Simulation summary

## CdIn2O6Sn in R-3, #148
r2SCAN meta-GGA results
mean atomic volume: 13.4 Å3/atom